Computed values

SiHCl₃ coadsorbed with a pre-existing CH₃ adlayer (8.8 per nm²) on Si-terminated C54-TiSi₂(111), cell cross-section 1.36 nm^2 / rev-vdW-DF2 (remark: the surface itself rearranges; may include a further rebuilding of the surface) / longest Cl-Si bond length within the adsorbate: 2.05 Å / Si-H bond length within the adsorbate: 1.48 Å
Hf(NEtMe)4 adsorbed on bare Ti(0001), coverage 0.64 per nm², intact / r2SCAN+rVV10 (remark: the slab's magnetism is unchecked; the slab's magnetism is probably much exaggerated; at best metastable, as a reacted form is lower in r2SCAN+rVV10) / deformation energy of the surface: 1.60 eV / deformation energy of the adsorbate: 3.27 eV / interaction energy of the deformed adsorbate and surface: -7.64 eV / nonlocal dispersion term of the adsorption energy: -1.26 eV
Mo substituting for Cu at the Σ5 (310)[001] symmetric tilt grain boundary in θ-CuAl₂, areal solute density 1/0.91 nm⁻² / RPBE (remark: not checked against measurements; a lower, rearranged form isn't counted; may depend strongly on the coverage) / segregation energy from a substitutional site in bulk CuAl2 (negative if bound) (most stable site): -0.05 eV
SiHCl₃_ad on the mixed Co–Si termination of CoSi(100) already covered by Si adatoms at an areal density of 13.7 nm⁻², cell cross-section 1.17 nm^2 / r2SCAN+rVV10//rev-vdW-DF2 (remark: the same calculation in rev-vdW-DF2 missed its lab check on clean surfaces; a pose with a barely broken bond is lower; an adsorbed state may be short-lived; it may split as it lands; the slab's lower magnetic state isn't used; it binds differently on the clean surface) / change in adsorption energy from the clean surface (positive if weaker): 0.83 eV